Computed values

According to PET-OMat-S (machine-learned potential), Pd3FePt4 (P4/mmm) (on the lattice of Mn3FePt4) has an elastic stiffness constant C44 of 111.8 GPa, an isotropic Poisson ratio (VRH) of 0.289, a polycrystalline P-wave velocity of 3.412 km/s, a transverse acoustic velocity v_T in polycrystalline form of 1.859 km/s and a θ_D from the mean sound velocity of 252.0 K.

At the LDA level, Ag5ScAs (P4/mmm, No. 123) (biaxial ε_∥ = -1%, (001) plane) shows a V/N of 18.1 Å3/atom.

According to HSE06, KBrF6 (R-3m, No. 166) has a theoretical bandgap of 5.25 eV.

At the HSE06 level, Cs3RhF6 (R-3) shows a V/N of 21.7 Å3/atom.

According to PBEsol, Au2Ba2AsSb (P-6m2, No. 187) has a V/N of 28.4 Å3/atom.

At the HSE06 level, chalcopyrite CuGaS2 (I-42d) shows a formation energy per atom of -0.72 eV atom⁻¹.

According to PBEsol, NaSeO2F (P21/m) (remark: doubtful) has a hole eff. mass (directional harmonic avg.) of 4.853 m₀.

According to PET-MAD-S 1.6 (machine-learned potential), Ga4In3P6As (Cm, No. 8) (biaxial ε_∥ = -1.5%, (100) plane) has a total energy per atom referenced to zero strain of 4.492 meV/atom and an average in-plane normal stress (+ tensile, − compressive) of -2.150 GPa.

According to PET-OMAD-S (machine-learned potential), BeAs2 (C2/c, No. 15) (under 12 GPa pressure) has a V/N of 16.5 Å3/atom.

At the HSE06 level, Sn3Si3C4Ge2 (P3m1) shows a D(E) averaged from about 0.4 eV below to about 0.4 eV above E_F of 0.110 states/eV per atom.

According to r2SCAN, AuBaSeF (P4/nmm, No. 129) has a hole eff. mass (directional harmonic avg.) of 0.613 m₀.

At the LDA level, Ti2W3Ni (C2) shows a D(E) averaged from about 0.2 eV below to about 0.2 eV above E_F of 0.985 states/eV per atom.